PBEsol run on perovskite BaTiO₃ with 1 Al_Ti and 1 Nb_Ti substitutions in 8 formula units, most stable arrangement identified, unstressed, Cm (No. 8), pseudo-cubic frame a ≤ b ≤ c, mechanically clamped monodomain at 0 K (remark: the same calculation in r2SCAN+rVV10 missed its lab check; the cell is polar, so this may be a frozen ferroelectric's response) finished: average static dielectric constant = 71.8, static dielectric constant ε0 in the a direction = 83.0, static relative permittivity along the b axis = 83.0, static dielectric constant along c = 49.3